Simulation summary

When an ultrathin sheet of ordered Cd0.75Zn0.25I2 is calculated with AM05, the E_vac − E_CBM is 3.56 eV. When ScBiTi2O6 in R3 is calculated with PET-OMat-S (machine-learned potential), the average volume per atom is 12.0 Å3/atom. When CsGeBrI2 in Cm is calculated with MACE-MPA-0 (machine-learned potential), the bulk modulus K is 11 GPa. When an ultrathin sheet of ordered As2Se1.5S1.5 (uniaxially strained by +1% along a shortest lattice vector) is calculated with PBEsol (remark: doubtful), the E_vac − E_CBM is 3.72 eV. When purple plague (Al2Au) in Fm-3m is calculated with r2SCAN, the lowest zone-centre optic mode frequency (negative when imaginary) is 230.8 cm⁻¹. When CaMn3V4O12 in Im-3 is calculated with PBE, the E_f is -2.21 eV per atom. When B2 CoSi is calculated with PW91 (remark: doubtful: it includes the strain energy of another functional's geometry), the total-energy difference E − E_P213 is 213.0 meV atom⁻¹. When ordered CdGe0.5Si0.5O3 in R3 is calculated with SevenNet-0 (machine-learned potential) (remark: without LO-TO splitting), the maximum zone-center phonon frequency (no LO-TO splitting) is 701 cm⁻¹. We ran PBEsol on PdPtGeSi in Pm (biaxially strained by +1.5% in the (001) plane, cell otherwise fixed) and found that its near-Fermi-level density of states (DOS, window half-width ≈ 0.2 eV) is 0.255 states/eV per atom, its strain energy per atom is 7.155 meV atom⁻¹ and its average in-plane stress (σxx + σyy)/2 (tensile > 0) is 5.051 GPa. We ran r2SCAN on FeCo in Pm-3m (on the lattice of FePd) and found that its near-Fermi-level density of states (DOS, window half-width ≈ 0.2 eV) is 0.237 states/eV per atom and its largest local magnetic moment (spin contribution) is 3.222 μ_B. When unstrained FeCo (ordered CsCl type, Pm-3m) is measured, the ordered moment is 3.05 μB (for Fe, approximate). When ordered Cd0.5Zn0.5Te in P-4m2 (-1.2% isotropic strain within the (110) plane) is calculated with PBE, the directional harmonic mean hole mass ⟨1/mh*⟩⁻¹ is 0.174 m_0, the strain energy per atom is 1.343 meV atom⁻¹ and the average in-plane stress (σxx + σyy)/2 (tensile > 0) is -0.539 GPa. We ran LDA on Mn3CoCu2Al6 in P4/mmm and found that its near-Fermi-level density of states (DOS, window half-width ≈ 0.4 eV) is 0.539 states/eV per atom, its spin polarization near EF is -28.98 % and its largest local magnetic moment (spin contribution) is 1.975 μ_B.